{"compound": "gaseous RhCl(OH)", "system": "name: chloro(hydroxo)rhodium", "method": "r2SCAN-D4//ωB97X-D3(BJ)", "remark": "not checked against measurements", "VIE [eV]": 9.35, "IP_ad [eV]": 9.37, "E(neutral) − E(anion) with both at the neutral equilibrium geometry [eV]": 2.41, "AEA [eV]": 2.54, "first VDE of the corresponding monoanion [eV]": 2.67}
{"compound": "gaseous SnMeF2", "system": "name: difluoro(methyl)tin", "method": "PBE0-D3(BJ)//ωB97X-D3(BJ)", "remark": "not checked against measurements", "VIE [eV]": 9.33, "IP_ad [eV]": 8.35, "E(neutral) − E(anion) with both at the neutral equilibrium geometry [eV]": 2.24, "AEA [eV]": 2.75, "first VDE of the corresponding monoanion [eV]": 3.05}
{"compound": "gaseous Ge(NMe2)", "system": "name: (dimethylamido)germanium", "method": "r2SCAN-D4//ωB97X-D3(BJ)", "remark": "not checked against measurements", "VIE [eV]": 6.62, "IP_ad [eV]": 6.57, "E(neutral) − E(anion) with both at the neutral equilibrium geometry [eV]": 0.24}
{"compound": "gaseous AsMe", "system": "name: methylarsenic", "method": "B2GP-PLYP-D3(BJ)//ωB97X-D3(BJ)", "remark": "not checked against measurements", "VIE [eV]": 8.63, "E(neutral) − E(anion) with both at the neutral equilibrium geometry [eV]": 0.58, "AEA [eV]": 0.66, "first VDE of the corresponding monoanion [eV]": 0.64}
{"compound": "gaseous Sb(iPr)Cl2", "system": "name: dichloro(isopropyl)antimony", "method": "PBE0-D3(BJ)//ωB97X-D3(BJ)", "remark": "not checked against measurements", "VIE [eV]": 9.04, "IP_ad [eV]": 8.57, "AEA [eV]": 1.58, "first VDE of the corresponding monoanion [eV]": 3.22}
{"compound": "gaseous InCl(OtBu)", "system": "name: (tert-butoxo)chloroindium", "method": "ωB97M-V//ωB97X-D3(BJ)", "remark": "not checked against measurements", "VIE [eV]": 8.38, "E(neutral) − E(anion) with both at the neutral equilibrium geometry [eV]": 2.31, "AEA [eV]": 2.99, "first VDE of the corresponding monoanion [eV]": 3.53}
{"compound": "gaseous Si(OH)3", "system": "name: trihydroxosilicon", "method": "r2SCAN-D4//ωB97X-D3(BJ)", "remark": "not checked against measurements", "VIE [eV]": 8.23, "IP_ad [eV]": 6.85, "E(neutral) − E(anion) with both at the neutral equilibrium geometry [eV]": 0.45, "AEA [eV]": 1.10, "first VDE of the corresponding monoanion [eV]": 1.93}
{"compound": "gaseous Sn(allyl)2", "system": "name: bis(allyl)tin", "method": "B2GP-PLYP-D3(BJ)//ωB97X-D3(BJ)", "remark": "not checked against measurements", "VIE [eV]": 7.65, "AIE (cation rearranges) [eV]": 7.14, "adiabatic electron affinity (rearranged anion) [eV]": 0.70, "vertical electron detachment energy of the rearranged anion [eV]": 1.17}
{"compound": "gaseous TeH(NCO)", "system": "name: hydrido(isocyanato)tellurium", "method": "ωB97M-V//ωB97X-D3(BJ)", "remark": "not checked against measurements", "VIE [eV]": 8.85, "IP_ad [eV]": 8.73, "E(neutral) − E(anion) with both at the neutral equilibrium geometry [eV]": 0.39, "AEA [eV]": 1.62, "first VDE of the corresponding monoanion [eV]": 2.98}
{"compound": "gaseous Pt(OH)", "system": "name: hydroxoplatinum", "method": "B2GP-PLYP-D3(BJ)//ωB97X-D3(BJ)", "remark": "not checked against measurements", "VIE [eV]": 9.38, "IP_ad [eV]": 9.27, "E(neutral) − E(anion) with both at the neutral equilibrium geometry [eV]": 1.89, "AEA [eV]": 1.91, "first VDE of the corresponding monoanion [eV]": 1.97}
{"compound": "gaseous c-C5F8", "system": "name: octafluorocyclopentene", "method": "ωB97M-V//ωB97X-D3(BJ)", "VIE [eV]": 11.45, "IP_ad [eV]": 10.94, "AEA [eV]": 0.85}
{"compound": "gaseous Ru(allyl)", "system": "name: (allyl)ruthenium", "method": "r2SCAN-D4//ωB97X-D3(BJ)", "remark": "not checked against measurements", "VIE [eV]": 6.58, "IP_ad [eV]": 6.52}
{"compound": "gaseous Ti(CH2SiMe3)Cl3", "system": "name: trichloro(trimethylsilylmethyl)titanium", "method": "B2GP-PLYP-D3(BJ)//ωB97X-D3(BJ)", "remark": "not checked against measurements", "VIE [eV]": 9.82, "E(neutral) − E(anion) with both at the neutral equilibrium geometry [eV]": 1.55, "AEA [eV]": 2.14, "first VDE of the corresponding monoanion [eV]": 2.57}
{"compound": "gaseous SnFBr3", "system": "name: tribromofluorotin", "method": "PBE0-D3(BJ)//ωB97X-D3(BJ)", "remark": "not checked against measurements", "VIE [eV]": 10.79, "IP_ad [eV]": 10.46, "E(neutral) − E(anion) with both at the neutral equilibrium geometry [eV]": 1.60, "AEA [eV]": 2.69, "first VDE of the corresponding monoanion [eV]": 3.50}
{"compound": "gaseous GaH", "system": "name: gallium monohydride", "method": "ωB97M-V//ωB97X-D3(BJ)", "VIE [eV]": 8.46}
{"compound": "gaseous SiCl2(OMe2)", "system": "name: dichloro(dimethyl ether)silicon", "method": "r2SCAN-D4//ωB97X-D3(BJ)", "remark": "not checked against measurements", "VIE [eV]": 8.33, "IP_ad [eV]": 7.41, "adiabatic electron affinity (anion is a weakly bound complex of fragments) [eV]": 0.93, "vertical photodetachment energy of the anion (loosely associated fragments) [eV]": 1.74}